DFT results

amorphous TiO2 with 4.1 OH per 100 Å² of surface, reaction [C5H5N]H* + Ru(EtCp)2 → [C5H5N]Ru(EtCp)* + EtCpH (Ru(EtCp)2 = bis(ethylcyclopentadienyl)ruthenium) at a full inhibitor layer of pyridine (bound by pyridine + H* → C5H6N*; 1.4 per nm²), less one molecule per cell,, 1.46 nm² supercell, gas pressure 10 Pa
functional: transition-state theory on rev-vdW-DF2//r2SCAN+rVV10
remark: not checked against measurements; one patch of a glass that a learned potential made; with estimated vibrations
log10 of the site-normalised net rate (s⁻¹) at 150 °C, parallel reactions not considered: -16.1
log10 of the site-normalised net rate (s⁻¹) at 250 °C, parallel reactions not considered: -13.3
log10 of the site-normalised net rate (s⁻¹) at 350 °C, parallel reactions not considered: -11.4